BaSrNbMoO6 [F-43m] / DFT (r2SCAN) / mass density: 6.31 g cm⁻³ / cohesive energy of the solid: 6.21 eV atom⁻¹
Ca2FeAlO5 [P1] / DFT (r2SCAN) / mass density: 3.79 g cm⁻³ / cohesive energy of the solid: 5.81 eV atom⁻¹; vs measured: Ca2FeAlO5 (brownmillerite, Ima2): density = 3.76 g/cm³ (given as specific gravity)
MnBe [Pm-3m] / DFT (r2SCAN) / largest atomic magnetic moment: 2.79 Bohr magnetons / Js: 1.59 T / absolute spin polarisation at the Fermi level: 53 % / energy gain of the FM state over the most stable alternative spin configuration: 53 meV per magnetic atom
MgZr(BO3)2 [R-3] / DFT-PBE / ΔEf: -2.79 eV atom⁻¹
NiMn(AsO4)F [C2/c] / r²SCAN+U / mass density: 4.49 g cm⁻³
PaPt3 [P6_3/mmc] / DFT (r2SCAN) / cell volume per atom: 18.0 Å3/atom
VCrGeC [P63mc] / DFT (r2SCAN) / largest atomic magnetic moment: 1.89 Bohr magnetons / Js: 0.00 T / absolute spin polarisation at the Fermi level: 0.0 % / energy gain of the FM state over the most stable alternative spin configuration: -7 meV per magnetic atom
Zr3CP [Cmcm] / DFT (r2SCAN) / ΔEf: -1.18 eV atom⁻¹
CsGdO2 [P63/mmc] / DFT (r2SCAN) / mass density: 7.01 g cm⁻³ / energy above the convex hull of competing phases: -51 meV/atom / cohesive energy of the solid: 5.41 eV atom⁻¹
Ga2SnSe3 [P3m1] / hybrid DFT (HSE06) / theoretical Eg^dir: 1.57 eV
MgClF [Pmmn] / DFT (r2SCAN) / theoretical bandgap energy: 5.12 eV
Hg2SnS4 [I-4] / r²SCAN+rVV10 / O2 uptake by weight in the first reaction step: 4.9 %
Li3Sb [Fm-3m] / DFT (r2SCAN) / mass density: 3.38 g cm⁻³ / energy above the convex hull of competing phases: 10 meV/atom / cohesive energy of the solid: 2.55 eV atom⁻¹; vs measured: density = 3.29 g/cm³ (β)
YCr2Si2 [I4/mmm] / DFT-PBE / mass density: 5.06 g cm⁻³ / energy above the convex hull of competing phases: 61 meV/atom / cohesive energy of the solid: 4.80 eV atom⁻¹ / D(EF): 0.36 per eV per atom
EuVO3 [Pnma] / DFT (r2SCAN) / modulus of rigidity: 99 GPa / elastic modulus (E): 254 GPa
Ag3FeSc3RhO9 [P3m1] / r²SCAN+U / stabilisation energy of the lowest-energy order found (collinear or non-collinear) with respect to the candidate's own magnetic order: 21.0 meV per magnetic atom / E(lowest collinear) − E(noncollinear): 21.0 meV per magnetic atom